Simulation summary

cubic MnAl [Pm-3m] by DFT-PBEsol -> density of states within about 0.4 eV of the Fermi level 0.975 states/eV per atom, spin polarisation near the Fermi level -76.45 %, largest spin moment on one atom 1.847 μB; vs experiment: MnAl (τ, P4/mmm): ordered moment 1.94 μB (for Mn)
tetragonal Ir4InSe8 [I-4m2], In_i⁰ defect, 26-atom supercell by rev-vdW-DF2 -> density of states within about 0.4 eV of the Fermi level 0.165 states/eV per atom
trigonal LiBa3Ta2O9 [P-3m1], B_i⁰ defect, 30-atom supercell by DFT (LDA) -> density of states within about 0.4 eV of the Fermi level 0.139 states/eV per atom
trigonal Pd25Ge9 [P-3], Sn_Ge defect (8-fold site), sublattice concentration 1/9 by DFT (LDA) -> density of states within about 0.4 eV of the Fermi level 0.438 states/eV per atom
TcSi [P213], Zn substituting for Si, 1 in 16 by DFT-r2SCAN -> density of states within about 0.4 eV of the Fermi level 0.665 states/eV per atom
tetragonal Yb2CdS4 [I41/amd], Ag_Cd defect, sublattice concentration 1/4 by DFT-PBEsol -> density of states within about 0.4 eV of the Fermi level 3.244 states/eV per atom
AgAl [P63/m] by DFT-HSE06 (remark: doubtful) -> density of states within about 0.4 eV of the Fermi level 0.150 states/eV per atom
trigonal TaSn2 [P3212], Ge_Sn defect, sublattice concentration 1/18 by DFT-PBEsol -> density of states within about 0.4 eV of the Fermi level 0.416 states/eV per atom
rhombohedral SrCaNiZn [R3m] by DFT-PBEsol -> density of states within about 0.4 eV of the Fermi level 0.682 states/eV per atom
tetragonal Sr3Ni4Cu4 [I-42m], Y_Sr defect, sublattice concentration 1/9 by DFT-PBEsol (remark: doubtful: the average over energy may be far from the value at the Fermi level itself, and can even change the other way) -> density of states within about 0.4 eV of the Fermi level 0.491 states/eV per atom
rhombohedral MgTi2O4 [R3m], S_O defect (site 4 of 4), sublattice concentration 1/16 by HSEsol -> density of states within about 0.4 eV of the Fermi level 0.292 states/eV per atom
hexagonal Zr2AuC [P63/mmc], V_Zr⁰ defect, 32-atom supercell by optB88-vdW -> density of states within about 0.4 eV of the Fermi level 0.697 states/eV per atom
tetragonal TaVPt14 [P4/mmm], v_Pt⁰ defect (site 2 of 5), 32-atom supercell by DFT-r2SCAN -> density of states within about 0.4 eV of the Fermi level 0.911 states/eV per atom
Mg2RhGa [P63/mmc] by DFT-PBEsol -> density of states within about 0.4 eV of the Fermi level 0.516 states/eV per atom
hexagonal Ba4SrInAl5 [P-6m2], Y_Ba defect (14-fold site), sublattice concentration 1/12 by DFT-PBEsol -> density of states within about 0.4 eV of the Fermi level 0.652 states/eV per atom
PdAu3Al [C2/m] by DFT-r2SCAN -> density of states within about 0.4 eV of the Fermi level 0.290 states/eV per atom
hexagonal ordered Ta0.5Nb1.5CN [P-6m2], V_Nb⁰ defect (next to 3 C and 3 N), 32-atom supercell by DFT-r2SCAN -> density of states within about 0.4 eV of the Fermi level 0.311 states/eV per atom
tetragonal Mg2Rh3In [P4/mmm], Al_In defect, sublattice concentration 1/4 by DFT-r2SCAN -> density of states within about 0.4 eV of the Fermi level 0.415 states/eV per atom
Fe4GaGe3 [R3] by DFT-PBEsol -> density of states within about 0.4 eV of the Fermi level 0.853 states/eV per atom, spin polarisation near the Fermi level -53.33 %, largest spin moment on one atom 1.408 μB
trigonal ordered MoVS3.5Te0.5 [P3m1] by r²SCAN+D3(BJ) -> density of states within about 0.4 eV of the Fermi level 0.222 states/eV per atom, spin polarisation near the Fermi level -37.50 %, largest spin moment on one atom 0.976 μB
ZrWN2 [P-6m2] by DFT-r2SCAN -> density of states within about 0.4 eV of the Fermi level 0.362 states/eV per atom
orthorhombic Li3Zn5Ag6 [Amm2] by AM05 -> density of states within about 0.4 eV of the Fermi level 0.286 states/eV per atom
cubic Nb3Au [Pm-3n], Zr_Nb defect, sublattice concentration 1/24 by DFT-PBEsol -> density of states within about 0.4 eV of the Fermi level 1.140 states/eV per atom
monoclinic MnV5B8 [C2] by DFT-HSE06 -> density of states within about 0.4 eV of the Fermi level 0.236 states/eV per atom, spin polarisation near the Fermi level 1.29 %, largest spin moment on one atom 3.233 μB
TiAl3-type VPt3, Sb_V defect, sublattice concentration 1/8 by DFT (LDA) -> density of states within about 0.4 eV of the Fermi level 0.925 states/eV per atom, spin polarisation near the Fermi level 12.87 %, net spin moment of the cell 2.927 μB, largest spin moment on one atom 0.789 μB
NbRh [P2/m], Co substituting for Rh (site 2 of 2), 1 in 12 by DFT (LDA) -> density of states within about 0.4 eV of the Fermi level 0.970 states/eV per atom
hexagonal Ti6CoGa2 [P-62m], V_Ti⁰ defect (13-fold site), 27-atom supercell by HSEsol -> density of states within about 0.4 eV of the Fermi level 0.657 states/eV per atom
rhombohedral Sc8C3O [R-3m], C_i⁰ defect, 48-atom supercell by SOGGA -> density of states within about 0.4 eV of the Fermi level 0.671 states/eV per atom
rhombohedral CaCu3S3 [R-3], Ba_Ca defect, sublattice concentration 1/8 by r²SCAN+SOC -> density of states within about 0.4 eV of the Fermi level 0.630 states/eV per atom
tetragonal SrLa3Au4 [P4/mmm], V_La⁰ defect (site 1 of 3), 32-atom supercell by r²SCAN+SOC -> density of states within about 0.4 eV of the Fermi level 0.743 states/eV per atom
tetragonal TiNbZn2 [P4/mmm], C_i⁰ defect, 32-atom supercell by DFT-HSE06 -> density of states within about 0.4 eV of the Fermi level 0.457 states/eV per atom
Mg2ScPd [Cmcm], Ta substituting for Sc, 1 in 6 by DFT-PBEsol -> density of states within about 0.4 eV of the Fermi level 0.674 states/eV per atom